HSE06 ΔSCF on r2SCAN+rVV10 geometries run on Si(100)(2×1) with 0.5 ML OH and 0.5 ML H paired on each dimer, with OH confined to one side of the row, Si atom (in a molecule with no bond to the surface; bonded to N and 3 C; one of 2 alike) of intact adsorbed SiMe3(NHSiMe3), coverage 0.85 per nm² (remark: not checked against measurements; the surface is metastable, as it has a lower form) finished: Si 2p3/2 core-level shift relative to Si bonded to N and 3 C in gas-phase SiMe3(NHSiMe3) = -0.81 eV